Calculated properties

Within HSE06, a (101) slab of Ti2WSi2 (about 11 Å thick (on the ordered crystal's own axes), with Hf for the outermost Ti) is found to have a calculated band gap of 0.00 eV.
Within TASK, MgCrGaS4 (space group Imma, #74) is found to have a largest spin moment on one atom of 3.027 μB.
a La5Ag4Sn(110) slab (space group P4/mmm, #123) (10.5 Å film) was studied in PBEsol, where its work function equals 2.99 eV.
Within r²SCAN, As substituting for Si (site 1 of 2) in CaLaAgSi3 (space group Fmmm) (1 in 12) is found to have a lattice constant a of 8.352 Å, a lattice constant b of 8.763 Å, a lattice constant c of 14.53 Å, a mean distance from the doped site to its 3 nearest neighbours of 2.480 Å and a change in volume per atom of 0.328 %.
Within r²SCAN, a MnGaB(110) slab (space group Cmmm, #65) (11.1 Å film) is found to have a mean distance to the nearest neighbour of 2.082 Å, a distance between the film's outermost nuclei of 10.54 Å and a shortest distance between two atoms of 1.734 Å.
Within r²SCAN, Cs4Pb2Cl4IBr3 (space group Amm2, #38) is found to have a volume of 42.2 Å³ per atom.
A neutral gallium-on-aluminum antisite (GaAl) (site 1 of 3) in In4GaAl3N8 (space group Cm, #8) (32-atom cell) was studied in HSE06, where its calculated widest gap near the Fermi level equals 1.915 eV and its calculated gap between filled and empty levels equals 1.915 eV.
Within PBEsol+D3, the (001) surface of RbHgSbSe3 (space group P21/c) (4.2 Å film) is found to have an electron affinity of 3.35 eV.
Within HSEsol, SnSi4CGe4 (space group I-4m2, #119) is found to have a density of states within about 0.4 eV of the Fermi level of 0.088 states/eV per atom.
Within PBEsol, Pd5Au2Te (space group I4/mmm, #139) (remark: without LO-TO splitting) is found to have a highest zone-center phonon frequency of 193 cm⁻¹.
Within r²SCAN, Rb2SnBr2Cl4 (space group I4/mmm, #139) is found to have a mean electronic relative permittivity of 2.881 and a long-wavelength refractive index (mean over directions) of 1.697.
Within vdW-DF, a (001) slab of NbIr (about 10 Å thick, with Ta for the outermost Nb) is found to have a work function of 3.95 eV.
A neutral iron-on-platinum antisite (FePt) (next to 4 Fe, 4 Ni and 4 Pt) in FePt4Ni3 (space group P4mm, #99) (32-atom cell, from the pure elements) was studied in TM (remark: doubtful: it includes the strain energy of another functional's geometry), where its formation energy equals 0.17 eV.
Within PBEsol, the (010) surface of TaAu5 (space group Amm2) (5.6 Å film) is found to have a calculated band gap of 0.00 eV.
a MgAgP(110) slab (space group F-43m, #216) (4.3 Å film) was studied in TASK, where its ionization potential equals 3.90 eV.
Within PBEsol, a HfNi6Ge6(10-11) slab (space group P6/mmm, #191) (11.4 Å film) is found to have a work function of 4.80 eV.
Within MACE-MPA-0 (machine-learned potential), K4ZnSb2 (space group R-3m, #166) is found to have an elastic constant C44 of 3.97 GPa, a Poisson's ratio (Hill average) of 0.296, a longitudinal speed of sound in a polycrystal of 2.849 km/s, a transverse speed of sound in a polycrystal of 1.534 km/s and an elastic Debye temperature of 144.8 K.
Cs2AgAuBr3Cl3 (space group Fmm2, #42) was studied in r²SCAN, where its formation energy equals -1.25 eV per atom.
Within r2SCAN+SOC, the (110) surface of TiMoC (space group I41md) (6.0 Å film) is found to have a work function of 3.40 eV.
Zn2Al2InMnS8 (space group C2/m, #12) was studied in PET-OMat-S (machine-learned potential), where its bulk modulus equals 72 GPa.
Within r2SCAN+D3(BJ), a TiNbSi4(110) slab (space group C2/m, #12) (10.2 Å film) is found to have a surface energy of 2.19 J/m².
Within r²SCAN, TaWC (space group P-3m1, #164) is found to have a formation energy of -0.36 eV per atom.
Within r²SCAN, the (100) surface of Co2PtNi (space group I4/mmm) (5.4 Å film) is found to have a density of states within about 0.2 eV of the Fermi level of 0.921 states/eV per atom, a spin polarisation near the Fermi level of -67.21 % and a largest spin moment on one atom of 2.194 μB.
a NbCu2(10-10) slab (space group P63/mmc, #194) (12.5 Å film) was studied in PBEsol, where its surface energy equals 2.18 J/m².
Within r²SCAN, Zr3AuN (space group Pm-3m, #221) is found to have a lattice constant a of 4.446 Å, a density of 9.158 g/cm³, a mean distance to the nearest neighbour of 2.407 Å and a mean distance from Zr to its 2 nearest neighbours of 2.223 Å.
Within PBEsol, Pb2Ge8SeS3Te6 (space group Cm, #8) is found to have a formation energy of -0.20 eV per atom.
a CaRhGeSi2(100) slab (space group I4mm, #107) (8.3 Å film) was studied in BLYP (remark: doubtful), where its density of states within about 0.2 eV of the Fermi level equals 0.525 states/eV per atom.
Sulfur substituting for phosphorus (SP) in CdSnPAs (space group P1, #1) (1 in 10) was studied in r2SCAN+SOC (remark: doubtful: it includes the strain energy of another functional's geometry), where its substitution energy equals -0.04 eV.
Aluminum substituting for tin (AlSn) (site 4 of 4) in Sn4S6SeTe (space group P3m1, #156) (1 in 16) was studied in PET-OMAD-S (machine-learned potential) (remark: doubtful: it includes the strain energy of another functional's geometry), where its substitution energy equals -0.78 eV.
SrCa2Zn2Ga7 (space group R-3m, #166) was studied in HSE06, where its volume equals 20.4 Å³ per atom.
Hafnium substituting for yttrium (HfY) in MgY2Rh4P3 (space group C222, #21) (1 in 6) was studied in HSE06, where its substitution energy equals 1.02 eV.
The (110) surface of SnPtO4 (space group I41md) (9.3 Å film) was studied in HISS+SOC, where its calculated band gap equals 2.83 eV.